Simulation summary

With r2SCAN+rVV10 with HSE06 band edges, we obtain for P63/mmc V2AlC(0001) on P-3m1 Cs2PtC2(10-10) (remark: this method failed a lab check: a barrier's change between two metals on one substrate) an n-type SBH of 1.48 eV and a p-type SBH of 0.04 eV.

Experimentally, Au on Ta2O5 has a Schottky barrier for electrons of 1.6 eV (film, top electrode). With r2SCAN+rVV10 with HSE06 band edges, we obtain for gold (111) bonded to tantalum pentoxide (110) an n-type SBH of 2.65 eV.

Calculations on the titanium carbide (100)/BaZrN2 (001) interface with r2SCAN+rVV10 with HSE06 band edges (remark: this method failed a lab check: a barrier's change between two metals on one substrate) yield an n-type SBH of 0.10 eV and a p-type SBH of 1.88 eV.

With r2SCAN+rVV10 with HSE06 band edges, we obtain for TiAl(101) on Ta2O5(111) (B-type pentoxide structure) an n-type SBH of 0.53 eV.